Compound & Functional & Remark & Common logarithm of the limiting high-pressure reaction probability per collision at 100 °C & Common logarithm of the limiting high-pressure reaction probability per collision at 200 °C & Common logarithm of the limiting high-pressure reaction probability per collision at 300 °C & Common logarithm of the limiting high-pressure reaction probability per collision at 400 °C \\
\hline
gas-phase silylation MoH2(EtCp)2 + SiH4 → MoH(EtCp)2(SiH3) + H2 & transition-state theory with Eckart tunneling on ωB97M-V//ωB97X-D3(BJ) & not checked against measurements & -33.4 & -27.5 & -23.5 & -20.7 \\